Calculated properties

NiAuIn4 in P4/mmm by r2SCAN => calculated band gap with SOC 0.00 eV
BaPu2O6 in P-31m by r2SCAN => spontaneous magnetization 0.43 T
Ba2Ga4Ni5 in No. 69 by r2SCAN => average QTAIM atomic volume of Ba 25.0 Å3, average QTAIM atomic volume of Ni 16.5 Å3, average QTAIM atomic volume of Ga 17.2 Å3
Ba4BrI2Ir in No. 10 by r2SCAN+rVV10 => unscreened Drude ħω_p 2.24 eV, lowest principal unscreened plasma frequency 0.88 eV, lowest volume plasmon energy Ep 1.52 eV, width Δ(ħω) of the transparency band above the plasmon 0.17 eV, αs (opaque sample) 72 %, luminous transmittance of a 10 nm thick film 67 %
Ir2La2Mn in No. 71 by r2SCAN => largest sphere-integrated spin magnetic moment 3.80 Bohr magnetons
As2CaGa2 in No. 194 by r2SCAN + SOC => magnitude of the valence-band spin splitting 0.00 meV, valence-band spin-splitting constant 0.00 eV Å, conduction band spin-splitting energy 0.00 meV, spin-splitting strength α in the conduction band 0.00 eV Å
As2Na2Si in No. 72 by r2SCAN => band gap pressure coefficient 0.5 meV/GPa, calculated band gap volume deformation potential -0.02 eV, calculated hydrostatic deformation potential of the lowest direct gap (dE/d ln V) 0.56 eV, bulk modulus of elasticity 29.8 GPa
AgGe2LaMn in No. 119 by r2SCAN => DOS at the Fermi level 0.38 per eV per atom
LaPt3Zn2 in No. 191 by r2SCAN => imaginary part of the dielectric constant due to interband transitions at 0.5 eV 65, imaginary part of the dielectric constant due to interband transitions at 0.75 eV 62, imaginary part of the dielectric constant due to interband transitions at 1 eV 33, imaginary part of the dielectric constant due to interband transitions at 1.25 eV 18, imaginary part of the dielectric constant due to interband transitions at 1.5 eV 17, imaginary part of the dielectric constant due to interband transitions at 2 eV 18
C13H9NO4 in P-1 by r2SCAN+rVV10 => electron effective mass 27.00 mₑ
Tb2NiMnO6 in P21/c by r2SCAN+U => hole effective mass at 3° from the normal to the ab plane 1.3 mₑ, effective mass of holes in the b direction 2.5 mₑ, mh* (3° from a) 3.0 mₑ
IrNbPtV in No. 47 by r2SCAN => niobium 4d density of states at the Fermi energy per eV per niobium atom 0.64, vanadium 3d density of states at the Fermi energy per eV per vanadium atom 0.98, iridium 5d density of states at the Fermi energy per eV per iridium atom 0.27, platinum 5d density of states at the Fermi energy per eV per platinum atom 0.19
MnNpS4Tl in No. 11 by r2SCAN => calculated band gap with SOC 0.00 eV
Ca2O6RhTa in No. 14 by r2SCAN => band gap Eg neglecting spin-orbit coupling (r2SCAN) 1.57 eV
Mn2VS6 in C2/m by r2SCAN+rVV10 => Mn 3d electron count per atom (filled states) 5.3, manganese 3d band centre (filled states only, Fermi level at zero) -3.46 eV, V 3d electron count per atom (filled states) 3.7, vanadium 3d band centre (filled states only, Fermi level at zero) -2.55 eV, S 3p electron count per atom (filled states) 4.5, sulfur 3p band centre (filled states only, Fermi level at zero) -3.23 eV
F8K2Pt in No. 12 by r2SCAN => energy offset ΔE to the next same-spin valence band 0.05 eV